{"compound": "orthorhombic C₂HCl₅", "space_group": "Pnma, no. 62", "system": "+0.8% axial strain in the [001] direction", "method": "r2SCAN+D3(BJ)", "electron effective mass m* [mₑ]": 1.77}
{"compound": "K2PdS2", "space_group": "Cmc21", "method": "revTPSS", "electron effective mass m* [mₑ]": 0.78}
{"compound": "triclinic C₁₆H₁₂N₈O₂", "space_group": "P-1, no. 2", "method": "SOGGA", "remark": "doubtful", "electron effective mass m* [mₑ]": 4.98}
{"compound": "Bi2LaGaO6", "space_group": "R3", "method": "WC", "electron effective mass m* [mₑ]": 0.79}